When the reaction Pt(CH2)(CH3)2(Cp)* → Pt(CH3)2(Cp)* + CH2* on Si-terminated PtSi(011) (axes b < a < c) is calculated with r2SCAN+rVV10//rev-vdW-DF2 (remark: this method puts whole depositions too far uphill), the reaction energy with each species adsorbed separately is 0.13 eV.
We ran RPBE//rev-vdW-DF2 on the reaction TiCpCl* → Ti(Cp)* + Cl* on Si-terminated C49-TiSi2(021) (axes a < c < b) (remark: this method puts whole depositions too far uphill; the surface itself rearranges) and found that its reaction energy with each species adsorbed separately is -0.49 eV.
When the etch step (*O)Si(CH3)3 + FNO(g) → (*O)SiF(CH3)2 + CH3(NO)(g) (FNO replacing CH3) on α-cristobalite SiO2(101) with 2.4 OSiMe3 and 2.4 OH per nm² (1.63 nm² cell) is calculated with ωB97M-V//r2SCAN+rVV10 (remark: not checked against measurements; a structure isn't fully relaxed), the E(adsorbed products) − E(separated reactants) is -2.49 eV.
When CHCCCH₂CHC* + O* -> CHCCCHCHC* + OH* on Rh (211) is calculated with rev-vdW-DF2 (remark: not checked against measurements), the reaction energy with each species adsorbed separately is -0.21 eV.
We ran optB88-vdW//rev-vdW-DF2 on CH₃CHO* + O* -> CH₂CHO* + OH* on Mo (110) (remark: not checked against measurements) and found that its reaction energy with each species adsorbed separately is 0.65 eV.
When the reaction Hf(NMe2)4 → C8H23HfN4* + H* (by C-H scission; Hf(NMe2)4 = tetrakis(dimethylamido)hafnium) on NiAl (110), bare (simulation cell cross-section 0.92 nm²) is calculated with r2SCAN+rVV10 (remark: not checked against measurements), the reaction energy before product desorption, relative to the separated reactants, with the surface annealed is -2.27 eV.
When CH₃* + SiH* formation from SiHCH₃* on the (210) plane of TiSi with a terminating Si layer (unit cell edges b < c < a) is calculated with optB88-vdW//rev-vdW-DF2 (remark: not checked against measurements), the reaction energy with each species adsorbed separately is 0.73 eV.
When loss of a C atom from CCHCHCHC* to the Ru(0001) surface, leaving CHCHCHC* + C* is calculated with optB88-vdW//rev-vdW-DF2 (remark: not checked against measurements), the reaction energy with each species adsorbed separately is 0.41 eV.
We ran ωB97M-V//r2SCAN+rVV10 on the reaction Ru(C6H6)(chd) → Ru(C6H6)* + chd (with further changes of bonds; Ru(C6H6)(chd) = (benzene)(1,3-cyclohexadiene)ruthenium) on amorphous Al₂O₃ with 7.2 OH/nm² (simulation cell cross-section 1.11 nm²) (remark: not checked against measurements; one patch of a glass that a learned potential made; other bonds change too; the slab has a lower form) and found that its ΔE, separated reactants → adsorbed products is -0.59 eV, its ΔE_rxn (separated reactants → separated products) is -0.02 eV and its desorption energy E_des of the gas-phase product is 0.57 eV.
When the reaction O-H* + MoCl5 → O-MoCl4* + HCl at a full inhibitor layer of (dimethylamino)trimethylsilane (bound by SiMe3(NMe2) + H* → SiC3H9* + C2H7N; 3.0 per nm²), less one molecule per cell, on monoclinic ZrO₂(1̄11), hydroxylated (4.5 bridging OH per nm²) (simulation cell cross-section 1.33 nm²) is calculated with HSE06-D3(BJ)//r2SCAN+rVV10 (remark: not checked against measurements), the ΔE, separated reactants → adsorbed products is -2.45 eV and the ΔE_rxn (separated reactants → separated products) is -2.60 eV.
We ran rev-vdW-DF2//r2SCAN+rVV10 on the etch step (*Si)SiH3 + H(g) → *Si• + SiH4(g) (H• breaking the last Si-Si back bond; once the site has reacted with 2 H2) on H-terminated Si(110) (one H per surface Si atom) (supercell cross-section 1.25 nm²) (remark: not checked against measurements; may include the relief of strain in an etched pit) and found that its ΔE (separated reactants → separated products) is -2.05 eV, its final-state energy relative to the separated reactants (products still adsorbed) is -2.30 eV and its desorption energy E_des of the volatile product is 0.25 eV.
We ran rev-vdW-DF2 on scission of surface-bound CCH₂CH₂CCCHCHC into surface-bound CCH₂CH₂C and CCHCHC on Ir(111) (remark: not checked against measurements) and found that its reaction energy with each species adsorbed separately is -0.35 eV.
When the reaction Hf(NO3)4 → Hf(NO3)3* + NO3* on amorphous HfO₂ with 6.7 OH/nm² (simulation cell cross-section 1.19 nm²) is calculated with rev-vdW-DF2//r2SCAN+rVV10 (remark: not checked against measurements; one patch of a glass that a learned potential made), the ΔE, separated reactants → adsorbed products is -2.27 eV.
We ran r2SCAN+rVV10//rev-vdW-DF2 on Cl transfer from TiCpCl3* to Al(CH₃)₂Cl* giving TiCpCl2* and Al(CH₃)₂Cl₂* on Al-terminated γ-TiAl(110) (remark: this method puts whole depositions too far uphill; the energy of spin polarization is rev-vdW-DF2's; the slab's lower magnetic state isn't used) and found that its reaction energy with each species adsorbed separately is -0.80 eV.